Simulation summary

## ScSn/HfSiO4
DFT-r2SCAN results
remark: a learned potential made the glass
vacuum work function of the electrode cleaved from the insulator: 3.115 eV
unrelaxed interfacial separation energy per unit area: 1.870 J/m^2

## largely disordered La3W/HfO2
DFT-r2SCAN results
remark: a learned potential made the glass
vacuum work function of the electrode cleaved from the insulator: 2.736 eV
unrelaxed interfacial separation energy per unit area: 3.618 J/m^2

## crystalline Ta3TiN4/HfO2, with 4.5 O/nm² at the interface
DFT-r2SCAN results
remark: a learned potential made the glass
vacuum work function of the electrode cleaved from the insulator: 6.061 eV

## largely disordered MgZn/ZrO2, with 2 O/nm² at the interface
DFT-r2SCAN results
remark: a learned potential made the glass
vacuum work function of the electrode cleaved from the insulator: 3.910 eV
unrelaxed interfacial separation energy per unit area: 3.287 J/m^2

## crystalline OsPt on amorphous HfO2
DFT-r2SCAN results
remark: a learned potential made the glass
vacuum work function of the electrode cleaved from the insulator: 5.511 eV
unrelaxed interfacial separation energy per unit area: 1.693 J/m^2

## BiCu/ZrO2
DFT-r2SCAN results
remark: a learned potential made the glass
vacuum work function of the electrode cleaved from the insulator: 4.138 eV
unrelaxed interfacial separation energy per unit area: 0.228 J/m^2

## crystalline Pd3Nb/HfO2, with 7 O/nm² at the interface
DFT-r2SCAN results
remark: a learned potential made the glass
vacuum work function of the electrode cleaved from the insulator: 5.589 eV
unrelaxed interfacial separation energy per unit area: 3.832 J/m^2

## W3Mo/HfO2
DFT-r2SCAN results
remark: a learned potential made the glass
vacuum work function of the electrode cleaved from the insulator: 4.196 eV
unrelaxed interfacial separation energy per unit area: 2.763 J/m^2

## largely disordered MoPb/Al2O3, with 2 O/nm² at the interface
DFT-r2SCAN results
remark: a learned potential made the glass
vacuum work function of the electrode cleaved from the insulator: 4.343 eV
unrelaxed interfacial separation energy per unit area: 1.030 J/m^2

## crystalline HfVN2/Al2O3, with 2 O/nm² at the interface
DFT-r2SCAN results
remark: a learned potential made the glass
vacuum work function of the electrode cleaved from the insulator: 4.368 eV
unrelaxed interfacial separation energy per unit area: 2.872 J/m^2

## crystalline Zr3TaN4/HfO2, with 4.5 O/nm² at the interface
DFT-r2SCAN results
remark: a learned potential made the glass
vacuum work function of the electrode cleaved from the insulator: 5.593 eV

## Sb3Ta/Al2O3
DFT-r2SCAN results
remark: a learned potential made the glass
vacuum work function of the electrode cleaved from the insulator: 4.486 eV
unrelaxed interfacial separation energy per unit area: 0.208 J/m^2

## Lu3Cd/ZrO2
DFT-r2SCAN results
remark: a learned potential made the glass
vacuum work function of the electrode cleaved from the insulator: 3.152 eV
unrelaxed interfacial separation energy per unit area: 4.891 J/m^2

## crystalline NbRu/Al2O3, with 4.5 O/nm² at the interface
DFT-r2SCAN results
remark: a learned potential made the glass
vacuum work function of the electrode cleaved from the insulator: 4.605 eV
unrelaxed interfacial separation energy per unit area: 2.150 J/m^2

## crystalline NbTa/ZrO2
DFT-r2SCAN results
remark: a learned potential made the glass
vacuum work function of the electrode cleaved from the insulator: 3.854 eV
unrelaxed interfacial separation energy per unit area: 3.398 J/m^2

## crystalline W3Nb on amorphous Al2O3 with 7 O/nm² between them
DFT-r2SCAN results
remark: a learned potential made the glass
vacuum work function of the electrode cleaved from the insulator: 5.064 eV
unrelaxed interfacial separation energy per unit area: 1.463 J/m^2